First-principles data

We ran DFT-PBEsol on a neutral Sr vacancy defect (Vac_Sr) in Sr2ZrRuO6 (space group I4/m, #87) (30-atom host supercell, chemical potentials taken from the elemental phases) and found that its defect formation energy is 5.87 eV.
When neutral antisite Ga on the Al sublattice (Ga_Al) in In3Al2GaN6 (space group P31m, #157) (36-atom host supercell, chemical potentials taken from the elemental phases) is calculated with PET-OMat-S (machine-learned potential), the defect formation energy is 1.72 eV.
We ran DFT-r2SCAN on a neutral S vacancy defect (Vac_S) in a sheet of SnS2 (36-atom supercell, Sn-rich conditions) (remark: doubtful: it includes the strain energy of another functional's geometry) and found that its defect formation energy is 1.33 eV.
We ran DFT-PBEsol on a neutral Cu interstitial in rock-salt TlCl (space group Fm-3m) (32-atom cell, Tl-rich) (remark: doubtful) and found that its defect formation energy is 1.77 eV.